DFT results

5-coordinated surface site of GaF₃ (011̄2), ligand transfer F* + SiCl(CH3)3 → Cl* + SiF(CH3)3, which hands Cl to a top Ga atom (originally bonded to 5 F), A = 2.01 nm² per surface cell | r2SCAN+rVV10 (remark: this method missed its lab check on barriers; a lower path may exist) | barrier height measured from the adsorbed state: 0.60 eV | E_TS − E_separated reactants: -0.66 eV | E_TS − E_products(ads): 0.90 eV
cubic gallium arsenide (GaAs) (F4̄3m), interstitial Li at the As core of the 60° perfect dislocation, Burgers vector 1/2⟨110⟩, line along ⟨110⟩, glide plane (111), core structure: glide set, with a 5/7 ring and a single period, one defect per 16.0 Å of line | DFT-r2SCAN | d_NN(Li), bulk, q = +1: 2.50 angstrom | Löwdin charge of Li in the bulk, charge state +1: 0.76 e
amorphous In-Zn-O with In:Zn = 5:1, In atom (bonded to 5 O; to 6 O without the defect; 3.66 Å from the defect) at an O vacancy with one H 2.8 Å away (charge -1; as H on metal; the missing O was bonded to 2 In and 1 Zn; the metals nearest to the vacant site are In at 1.8 Å, Zn at 1.9 Å, In at 2.5 Å, Zn at 2.7 Å and In at 3.6 Å) | DFT-r2SCAN (remark: such values missed their lab check, which had only other elements; a learned potential made the glass; it may ionize in a larger cell; metals trap two of the electrons, and in HSE06 such forms are almost never as stable as charge +1) | ¹¹⁵In quadrupolar coupling constant C_Q: 296 MHz | EFG asymmetry parameter η: 0.48
O vacancy with added H and Cl near the interface of Si4O5N2 on Si(001), z = 0.3 Å into amorphous Si₄O₅N₂, with z = 0 at interface 1 | DFT-HSE06 (remark: one site in one model; one charge is only metastable; this method missed its lab check) | defect level (+2/+1) above E_V of silicon: -0.36 eV
isolated Cr adatom on the 4H SiC(0001) surface in which each top Si atom carries a single H | transition-state theory on PBEsol with r2SCAN+rVV10's prefactor (remark: the same calculation in r2SCAN+rVV10 missed its lab check on barriers; only a scale, as the barrier is under 3 kT) | k_hop per path along the easiest direction (T = 250 °C): 1.1e+11 s⁻¹ | k_hop per path along the easiest direction (T = 400 °C): 1.8e+11 s⁻¹
HfO2 (Pca21), N on O's site next to N on O's site, charge +3, spin 1/2, on the O site with 3 Hf at a mean 2.10 Å and the O site with 4 Hf at a mean 2.18 Å, about C1 symmetry, nucleus: O with 4 Hf at 2.14 to 2.28 Å, 4.39 Å from the atom with the most spin | DFT-HSE06 (remark: the electron may be partly the host's own) | smallest-magnitude principal value of the ¹⁷O hyperfine tensor: -1.51 MHz | principal component of A(¹⁷O) with the second-largest magnitude: -1.58 MHz | oxygen-17 hyperfine interaction tensor eigenvalue farthest from zero: -5.44 MHz | A_iso^core(¹⁷O): 0.98 MHz
AbC AbC parallel bilayer, CdI₂-type ZnCl₂ on PtS₂, stacking order: bottom → top, anions: uppercase, in-plane lattices: strained to match | HSE06 on r2SCAN+rVV10 geometries (remark: not checked against measurements) | calculated bandgap energy: 2.7 eV
wurtzite gallium nitride, indium dopant on a gallium site paired with an interstitial fluorine atom, in the q = -1 charge state | DFT-r2SCAN | QTAIM charge of a single Ga atom 3.2 Å away from the defect centre: 1.69 e | avg. Bader charge (2 N sites, 3.5 Å from defect center): -1.62 e | QTAIM charge of a single Ga atom 3.9 Å away from the defect centre: 1.61 e